Simulation summary

## InGaAlP₃ in Pm, neutral In-on-P antisite defect (next to 1 Al, 1 Ga and 2 In), vs. pure elements, 24 atoms/cell
r2SCAN meta-GGA results
remark: doubtful
ΔEf: 3.22 eV

## RuPdGa₂ in Fm3̄m
GGA-PBEsol results
ΔEf: -0.47 eV atom⁻¹

## Pt₃TiTeSe₇ in Cm, nanosheet, 2-layer slab
r²SCAN+D3(BJ) results
calculated bandgap: 0.20 eV

## ordered HgSe₀.₅Te₀.₅ (100) in P4̄m2, thickness t = 20.2 Å
DFT-LDA results
remark: doubtful: it includes the strain energy of another functional's geometry
surface energy γ: 0.27 J/m2

## InGaSSe (100) in P2/m, thickness t = 9.4 Å
GGA-PBEsol results
average nearest-neighbor distance: 2.446 angstrom
slab thickness between the outermost nuclei: 9.164 angstrom
shortest interatomic distance: 2.366 angstrom

## Sr₂Ag₂ZrSe₂S₃ in C2/m
OFR2 results
remark: doubtful: it includes the strain energy of another functional's geometry
Sr₂Ag₂ZrS₅–Sr₂Ag₂ZrSe₅ mixing energy (C2/m endmembers as reference): 8.981 meV/atom

## Sc₂GeO₅ in I4₁/amd
MACE-MPA-0 (machine-learned potential) results
elastic modulus C44: 68.75 GPa
frequency of the highest optical mode at Γ in the computed cell: 818.4 1/cm
νH: 0.292
speed of sound (longitudinal, polycrystalline): 8.069 km s⁻¹
speed of sound (shear waves, polycrystal): 4.376 km s⁻¹
Debye temperature derived from elastic moduli: 610.1 K

## CsLiHgF₆ in P312, neutral H interstitial, 27-site supercell
r2SCAN meta-GGA results
remark: doubtful: the cells may differ in a second way, such as a distortion that only some of them made, so their differences needn't come from the stated change
electronic density of states near the Fermi level (within about 0.4 eV): 0.405 states/eV per atom

## thortveitite-type Sc₂Ge₂O₇ in C2/m, Ce replacing Sc, substitution level 1/6
DD-RSH-CAM results
remark: doubtful
calculated largest gap near EF: 6.385 eV

## SrAu₁₀Zn₂ in P1̄, neutral Zn-on-Au antisite defect (14-fold site), 26-site supercell
GGA-PBEsol results
electronic density of states near the Fermi level (within about 0.4 eV): 0.297 states/eV per atom

## TaVSi in P6̄2m
GGA-PBEsol results
mean atomic volume: 14.3 Å^3/atom

## MgVN₂ (112̄0) in R3̄m, thickness t = 5.8 Å
r2SCAN meta-GGA results
average nearest-neighbor distance: 1.911 angstrom
slab thickness between the outermost nuclei: 4.540 angstrom
shortest interatomic distance: 1.820 angstrom

## MoAl, slab cut parallel to the (100) plane, t ≈ 8 Å, outermost Al atoms replaced with Si
HSE06 hybrid DFT results
calculated bandgap: 0.00 eV

## TiCoAl (001) in Cmcm, thickness t = 10.0 Å
r2SCAN meta-GGA results
electronic density of states near the Fermi level (within about 0.2 eV): 0.791 states/eV per atom

## Hf2S3Te in Pm
rev-vdW-DF2 results
mean atomic volume: 24.7 Å^3/atom

## NbRuP (010) in Pnma, thickness t = 7.4 Å
HSE06 hybrid DFT results
remark: doubtful: it includes the strain energy of another functional's geometry
surface energy γ: 2.93 J/m2